DFT results

formula & system & theory & remark & result \\
\hline
amorphous MoO$_3$ slab with a surface OH density of 4.1 per nm², modeling the native oxide on molybdenum & tricarbonyl(trimethylenemethane)ruthenium adsorbed on a full inhibitor layer of butylphosphonic acid (bound by BuPO3H2 + OH* → PC4H10O3* + H2O; 3.4 per nm²), less one molecule per cell,, 1.46 nm² supercell & transition-state theory on rev-vdW-DF2//r²SCAN+rVV10 & not checked against measurements; a structure isn't fully relaxed; one patch of a glass that a learned potential made; the reference layer relaxed to a lower form; with estimated vibrations & log10 of the rate coefficient for molecular desorption in s⁻¹ at 150 °C 12.3 \\
amorphous HfO2 with 6.7 OH per nm² & reaction [C5H9O2]* + HfCl4 → Cl* + [C5H9O2]HfCl3* at a full inhibitor layer of pivalic acid (bound by tBuCOOH + OH* → C5H9O2* + H2O; 3.3 per nm²), 1.19 nm² cell & HSE06-D3(BJ)//r²SCAN+rVV10 & not checked against measurements; one patch of a glass that a learned potential made & reaction energy with the products still adsorbed, referenced to the separated reactants -1.80 eV \\
clean (110) surface of tungsten & reaction [C6H5N]H* + Hf(NMe2)4 → [C6H5N]Hf(NMe2)3* + HNMe2 (Hf(NMe2)4 = tetrakis(dimethylamido)hafnium) at a full inhibitor layer of aniline (bound by aniline → C6H6N* + ½ H2; 2.7 per nm²), in-plane cell area 1.48 nm², pressure of the gas 10 Pa & transition-state theory on r²SCAN+rVV10 & not checked against measurements; with estimated vibrations & k$_B$ T² d ln k/dT for the reaction from the adsorbed state at 250 °C 0.76 eV; base-10 logarithm of the Arrhenius A factor for reaction from the adsorbed precursor state in s⁻¹ at 250 °C 8.5; log10 of the first-order rate constant for reaction of the adsorbed species, in s⁻¹, at 250 °C 1.2; decadic logarithm of the reverse reaction rate constant, k in s⁻¹, at 250 °C 3.6; log10 of the reaction probability per impingement at T = 250 °C -9.6 \\
clean (111) surface of iridium & reaction HfCl4 → HfCl3* + Cl* at a full inhibitor layer of aniline (bound by aniline → aniline*; 1.3 per nm²), less one molecule per cell,, in-plane cell area 1.59 nm², pressure of the gas 10 Pa & transition-state theory on r²SCAN+rVV10 & not checked against measurements; the product can fall back, so it assumes a further step that takes 1 s; with estimated vibrations & log10 of the net rate per site in s⁻¹ at 150 °C, ignoring competing reactions -3.1; log10 of the net rate per site in s⁻¹ at 250 °C, ignoring competing reactions -2.4; log10 of the net rate per site in s⁻¹ at 350 °C, ignoring competing reactions -1.8 \\
amorphous Si3N4 with 4.3 NH2 and 4.3 NH per nm², carrying the product of N-H* + Ru(EtCp)(NC4H4) → N-Ru(EtCp)* + pyrrole & reaction Ru(EtCp)* + H2 → RuH* + EtCpH, 1.16 nm² supercell & optB88-vdW//r²SCAN+rVV10 & not checked against measurements; its edge-sharing tetrahedra may be unusually reactive; one patch of a glass that a learned potential made; the precursor's own reaction is doubtful; the slab has a lower form & reaction energy with the products still adsorbed, referenced to the separated reactants 0.58 eV; reaction energy from the separated reactants to the separated products 3.12 eV; overall energy change from isolated reactants to isolated products (with annealing of the surface) 3.05 eV; byproduct desorption energy, E$_{des}$ 2.53 eV \\
clean (0001) surface of ruthenium & tris(acetylacetonato)ruthenium adsorbed on a full inhibitor layer of butanethiol (bound by BuSH → C4H9S* + ½ H2; 5.7 per nm²), less one molecule per cell,, in-plane cell area 1.57 nm², pressure of the gas 10 Pa & transition-state theory on r²SCAN+rVV10 & not checked against measurements; with estimated vibrations & log10 of the equilibrium fractional coverage by the intact molecule at 250 °C, ignoring reactions -7.9 \\
clean (110) surface of molybdenum & reaction Si(OH)(OtBu)3 → Si(OtBu)3* + OH* (Si(OH)(OtBu)3 = tris(tert-butoxy)(hydroxy)silane) at a full inhibitor layer of aniline (bound by aniline → C6H6N* + ½ H2; 2.6 per nm²), less one molecule per cell,, in-plane cell area 1.54 nm², pressure of the gas 10 Pa & transition-state theory on r²SCAN+rVV10 & not checked against measurements; from a constrained structure, not a true saddle; the product can fall back, so it assumes a further step that takes 1 s; with estimated vibrations & log10 of the net rate per site in s⁻¹ at 150 °C, ignoring competing reactions -7.1; log10 of the net rate per site in s⁻¹ at 250 °C, ignoring competing reactions -6.9; log10 of the net rate per site in s⁻¹ at 350 °C, ignoring competing reactions -8.4 \\
clean (0001) surface of cobalt & dicarbonyl(cyclopentadienyl)cobalt adsorbed, 0.84 nm² supercell & rev-vdW-DF2//r²SCAN+rVV10 & this method missed its lab check on desorption & molecular adsorption energy (negative if bound) -2.54 eV \\
unpassivated a-Al$_2$O$_3$ slab without adsorbates & tricarbonyl(trimethylenemethane)ruthenium adsorbed, 1.11 nm² supercell & transition-state theory on optB88-vdW//r²SCAN+rVV10 & not checked against measurements; one patch of a glass that a learned potential made; the adsorbed molecule has a nearly broken bond & molecular desorption activation energy from the local Arrhenius slope at 250 °C 1.33 eV; log10 of the rate coefficient for molecular desorption in s⁻¹ at 150 °C 2.3; log10 of the rate coefficient for molecular desorption in s⁻¹ at 250 °C 5.3; log10 of the rate coefficient for molecular desorption in s⁻¹ at 350 °C 7.4; log10 of the rate coefficient for molecular desorption in s⁻¹ at 450 °C 8.8 \\
bare CoSi2(111), ending in a Si-Co-Si trilayer & reaction [C4H9S]* + Hf(NMe2)4 → NMe2* + [C4H9S]Hf(NMe2)3 (Hf(NMe2)4 = tetrakis(dimethylamido)hafnium) at a full inhibitor layer of butanethiol (bound by BuSH → C4H9S* + H*; 3.6 per nm²), 1.10 nm² cell, gas at 10 Pa & transition-state theory on rev-vdW-DF2//r²SCAN+rVV10 & not checked against measurements; a higher saddle may lie on the way; from a constrained structure, not a true saddle; the true top may be higher; with estimated vibrations & log10 of the net rate per site in s⁻¹ at 150 °C, ignoring competing reactions -43.9; log10 of the net rate per site in s⁻¹ at 250 °C, ignoring competing reactions -37.0; log10 of the net rate per site in s⁻¹ at 350 °C, ignoring competing reactions -32.3 \\
clean (100)-oriented TiN surface & bis(N,N'-diisopropylacetamidinato)manganese adsorbed, 1.78 nm² supercell & transition-state theory on optB88-vdW//r²SCAN+rVV10 & not checked against measurements & molecular desorption activation energy from the local Arrhenius slope at 250 °C 2.47 eV; log10 of the rate coefficient for molecular desorption in s⁻¹ at 150 °C -5.8; log10 of the rate coefficient for molecular desorption in s⁻¹ at 250 °C -0.2; log10 of the rate coefficient for molecular desorption in s⁻¹ at 350 °C 3.6; log10 of the rate coefficient for molecular desorption in s⁻¹ at 450 °C 6.3 \\
model ruthenium native oxide, disordered RuO$_2$ on Ru(0001), OH density 3.8 per nm² & reaction [C4H9O3P]H* + Ru(EtCp)2 → [C4H9O3P]Ru(EtCp)* + EtCpH (Ru(EtCp)2 = bis(ethylcyclopentadienyl)ruthenium) at a full inhibitor layer of butylphosphonic acid (bound by BuPO3H2 + OH* → PC4H10O3* + H2O; 3.8 per nm²), less one molecule per cell,, in-plane cell area 1.57 nm², pressure of the gas 10 Pa & transition-state theory on r²SCAN+rVV10 & not checked against measurements; from a constrained structure, not a true saddle; its electronic state is in doubt; one patch of a glass that a learned potential made; the reference layer relaxed to a lower form; with estimated vibrations & log10 of the reaction probability per impingement at T = 250 °C -17.9 \\
α-cristobalite SiO$_2$(101) surface with a single-silanol density of 4.9 nm⁻² & reaction O-H* + Ru(tmm)(CO)3 → O-Ru(CO)3(tmm·H)* (Ru(tmm)(CO)3 = tricarbonyl(trimethylenemethane)ruthenium) at a full inhibitor layer of (dimethylamino)trimethylsilane (bound by SiMe3(NMe2) + H* → SiC3H9* + C2H7N; 2.5 per nm²), less one molecule per cell,, in-plane cell area 1.63 nm², pressure of the gas 10 Pa & transition-state theory on HSE06-D3(BJ)//r²SCAN+rVV10 & not checked against measurements; the product can fall back, so it assumes a further step that takes 1 s; with estimated vibrations & log10 of the net rate per site in s⁻¹ at 150 °C, ignoring competing reactions -8.9; log10 of the net rate per site in s⁻¹ at 250 °C, ignoring competing reactions -9.8; log10 of the net rate per site in s⁻¹ at 350 °C, ignoring competing reactions -10.5 \\
bare cubic TaN(100), distorted & HfCl4 adsorbed on a full inhibitor layer of acetic acid (bound by AcOH → C2H3O2* + ½ H2; 5.2 per nm²), less one molecule per cell,, 1.54 nm² cell & rev-vdW-DF2//r²SCAN+rVV10 & not checked against measurements; its electronic state is in doubt; the ideal slab's distortion is peculiar to this cell & molecular adsorption energy (negative if bound) -2.60 eV \\
clean (111) surface of platinum & reaction Ru(tmm)(CO)3 → Ru(tmm)(CO)2* + CO* (Ru(tmm)(CO)3 = tricarbonyl(trimethylenemethane)ruthenium) at a full inhibitor layer of pyridine (bound by pyridine → C5H4N* + ½ H2; 4.2 per nm²), 1.67 nm² supercell & rev-vdW-DF2//r²SCAN+rVV10 & not checked against measurements; an unconfirmed saddle & apparent barrier (transition state vs. separated reactants) 1.56 eV; transition-state energy relative to the adsorbed state 1.99 eV; change in transition-state energy on inhibition, inhibited minus uninhibited, most favourable site on each surface 4.55 eV \\
clean (110)-oriented NiAl surface & reaction Ru(tmm)(CO)3 → Ru(tmm)(CO)2* + CO* (Ru(tmm)(CO)3 = tricarbonyl(trimethylenemethane)ruthenium), 0.92 nm² supercell & rev-vdW-DF2//r²SCAN+rVV10 & not checked against measurements & annealed-surface reaction energy, separated reactants to adsorbed products -1.67 eV \\
bare Cu(111) & reaction Ru(EtCp)(dmpd) → C14H19Ru* + H* (by C-H scission; Ru(EtCp)(dmpd) = (2,4-dimethylpentadienyl)(ethylcyclopentadienyl)ruthenium) at a full inhibitor layer of 3-hexyne (bound by hexyne → C6H9* + ½ H2; 2.7 per nm²), less one molecule per cell,, 1.48 nm² cell & rev-vdW-DF2//r²SCAN+rVV10 & not checked against measurements; an unconfirmed saddle; the inhibitors move aside, over an unknown barrier & apparent barrier (transition state vs. separated reactants) 0.95 eV; transition-state energy relative to the adsorbed state 1.77 eV; change in transition-state energy on inhibition, inhibited minus uninhibited, most favourable site on each surface 0.62 eV \\
AlN(0001), with NH2 on three in four of the top Al atoms and NH3 on the rest, carrying the product of N-H* + RuCp2 → N-Ru(C5H5)* + CpH & H2 adsorbed, 1.00 nm² supercell & transition-state theory on optB88-vdW//r²SCAN+rVV10 & not checked against measurements; the polar slab has an unscreened field; the reference surface relaxed to a lower form & molecular desorption activation energy from the local Arrhenius slope at 250 °C 0.01 eV; log10 of the rate coefficient for molecular desorption in s⁻¹ at 150 °C 12.5; log10 of the rate coefficient for molecular desorption in s⁻¹ at 250 °C 12.5; log10 of the rate coefficient for molecular desorption in s⁻¹ at 350 °C 12.5; log10 of the rate coefficient for molecular desorption in s⁻¹ at 450 °C 12.5 \\
a-InGaZnO$_4$ (6.9 OH/nm²) & reaction Hf(MeCp)2Me(OMe) → Hf(MeCp)2(OMe)* + Me* (with one of the surface's OH pulled off it and onto the Hf in the product's settled form, so that the unit has no bond to the surface; Hf(MeCp)2Me(OMe) = methoxo(methyl)bis(methylcyclopentadienyl)hafnium), in-plane cell area 1.16 nm², pressure of the gas 10 Pa & transition-state theory on HSE06-D3(BJ)//r²SCAN+rVV10 & r2SCAN+rVV10 missed its lab check on sticking probabilities; one patch of a glass that a learned potential made; the slab has a lower form; with estimated vibrations & log10 of the first-order rate constant for reaction of the adsorbed species, in s⁻¹, at 250 °C 6.8 \\
(110) face of silicon in which every outermost atom carries one hydrogen atom & reaction Si3H8 → SiH(SiH3)2* + H* (opening one of the surface's Si-Si bonds), in-plane cell area 1.25 nm², pressure of the gas 10 Pa & transition-state theory on HSE06-D3(BJ)//r²SCAN+rVV10 & r2SCAN+rVV10 missed its lab check on sticking probabilities; with estimated vibrations & log10 of the first-order rate constant for reaction of the adsorbed species, in s⁻¹, at 250 °C -11.3 \\
native cobalt oxide, modelled as wurtzite CoO(0001) with 5.7 bridging OH/nm² & reaction O-H* + HfCl4 → O-HfCl3* + HCl at a full inhibitor layer of 3-hexyne (bound by hexyne + H* → C6H11*; 2.8 per nm²), 1.40 nm² supercell & optB88-vdW//r²SCAN+rVV10 & not checked against measurements; from a constrained structure, not a true saddle; the true top may be higher; this method nearly closes the oxide's gap & apparent barrier (transition state vs. separated reactants) 0.33 eV; transition-state energy relative to the adsorbed state 0.81 eV; change in transition-state energy on inhibition, inhibited minus uninhibited, most favourable site on each surface 2.60 eV \\
model native oxide of W: a-WO$_3$, 4.1 OH nm⁻² & tricarbonyl(trimethylenemethane)ruthenium adsorbed on a full inhibitor layer of 3-hexyne (bound by hexyne + H* → C6H11*; 2.7 per nm²), 1.46 nm² supercell & optB88-vdW//r²SCAN+rVV10 & not checked against measurements; one patch of a glass that a learned potential made & molecular adsorption energy (negative if bound) -0.88 eV \\
uncovered WC(0001) terminated by W & bis(cyclopentadienyl)ruthenium adsorbed, 0.88 nm² supercell & r²SCAN+rVV10 & a lower, reacted state exists; the adsorbed molecule has a nearly broken bond & change in surface dipole moment per simulation cell upon adsorption (positive when its positive end faces outward) 1.12 e Å; work-function shift on adsorption -2.33 eV; ZPE correction to the adsorption energy -0.18 eV; ΔS$_{ads}$^harm at 250 °C, 1 bar -203 J/(mol K) \\